- cubic perovskite AgNiF3, start: HSE06: spin-polarised G₀W₀@HSE06 (with PBE+U's spin-orbit coupling added) band gap by G0W0 from HSE06 with spin-orbit coupling 4.93 eV, splitting of the conduction edge between the spins by G0W0 from HSE06 with spin-orbit coupling 0.00 eV
- ZnNiF4 [Cmmm], start: HSE06: spin-polarised G₀W₀@HSE06 (with PBE+U's spin-orbit coupling added) band gap by G0W0 from HSE06 with spin-orbit coupling 7.69 eV, splitting of the conduction edge between the spins by G0W0 from HSE06 with spin-orbit coupling 0.00 eV, margin from the conduction edge up to the lowest empty d level by G0W0 from HSE06 with spin-orbit coupling 1.46 eV